DFT results

Compound, Space group, System, Method, Lowest optical phonon at the zone centre (negative if imaginary) [cm⁻¹]
Pb3Ti2O7, "I4/mmm, no. 139", -, DFT (PBEsol), -123.8
WPt, "P4/mmm, no. 123", -4.5% uniaxial strain along [110], r2SCAN meta-GGA, 83.76